Task: estimate the PET-MAD-S 1.6 (machine-learned potential) result for Ta2NbGe6 in C222.
Answer: bulk modulus 140 GPa

Q: What does SevenNet-l3i5 (machine-learned potential) give for PbSnSe2(11-20) surface in R-3m (4.3 Å film)?
A: The surface energy is 0.14 J/m².

Q: What does PBE give for Ti2Sn in P63/mmc (remark: doubtful)?
A: The density of states within about 0.2 eV of the Fermi level is 0.586 states/eV per atom.

Task: estimate the PBEsol result for a neutral nitrogen-site vacancy (site 1 of 5) in Al2B3N5 in Cm (30-atom cell).
Answer: mean outward shift of the defect site's first shell of neighbours 0.160 Å and largest shift of a host atom 0.364 Å

Task: estimate the PBEsol result for the (111) surface of PdRu3 in Pm-3m (4.4 Å film).
Answer: theoretical band gap 0.00 eV

Q: What does PBEsol give for substitutional carbon on the nitrogen site (site 4 of 4) in α-Si3N4 (1 in 16) (remark: doubtful)?
A: The net spin moment of the cell is 1 μB.

Q: What does PBE+D4 give for monoclinic GaAlO3(001) surface (5.6 Å film)?
A: The electron affinity is 5.54 eV.

Task: estimate the PBEsol result for a neutral sulfur-site vacancy in shandite Co3Sn2S2 (28-atom cell).
Answer: mean outward shift of the defect site's first shell of neighbours -0.029 Å and largest shift of a host atom 0.129 Å

Task: estimate the PET-OMat-S (machine-learned potential) result for substitutional silver on the platinum site in FePtNi6 in P4/mmm (1 in 4).
Answer: substitution energy 0.95 eV

Task: estimate the PBE result for a two-dimensional (2D) nanosheet of Hf2TaNbSe8.
Answer: work function 4.90 eV

Task: estimate the PBEsol result for ordered Zr0.5Ti0.5Si2(110) surface in C2/m (3.5 Å film).
Answer: density of states within about 0.2 eV of the Fermi level 0.875 states/eV per atom

Q: What does PBEsol give for a neutral Sc vacancy in ScGaAl2O6 in R3 (40-atom cell)?
A: The net spin moment of the cell is 3.001 μB and the largest spin moment on one atom is 0.378 μB.